Calculated properties

With OFR2, we obtain for tetragonal MgPtSi [P4/nmm, tetragonal] a formation energy of -0.5 eV atom⁻¹.

With HSE, we obtain for trigonal CaLaIr [P3m1, trigonal] a formation energy of -0.4 eV atom⁻¹.

Calculations on purple plague (AuAl2) with GGA-PBEsol yield a formation energy of -0.5 eV atom⁻¹. When it is measured, the formation enthalpy is -30.2 kcal/mol (298 K).

Calculations on MgHg2ZnTe4 [P-4m2] with MS-B86bl yield a formation energy of -0.4 eV atom⁻¹.

Calculations on tetragonal LaLu2In [P4/mmm, tetragonal] with MACE-MPA-0 (machine-learned potential) yield a formation energy of -0.2 eV atom⁻¹.

Calculations on monoclinic Zn6S5O [Pm, monoclinic] with SCAN (remark: doubtful: it includes the strain energy of another functional's geometry) yield a formation energy of -1.0 eV atom⁻¹.

Calculations on trigonal Sn3SSe3Te2 [P3m1, trigonal] with r²SCAN (remark: doubtful: it includes the strain energy of another functional's geometry) yield a formation energy of -0.3 eV atom⁻¹.

With revTPSS, we obtain for orthorhombic Cs2CaSe2 [Ibam, orthorhombic] (remark: doubtful: it includes the strain energy of another functional's geometry) a formation energy of -1.5 eV atom⁻¹.